Task: estimate the r²SCAN on HSE06 geometries result for a vacancy on the Si sublattice (V_Si) in low quartz (SiO2) (q = -3, S = 1/2, approximately C1 symmetry) (remark: HSE06, which gave the structure, may spread the hole too far).
Answer: total net spin on oxygen atoms 0.99 electrons and total net spin on silicon atoms 0.01 electrons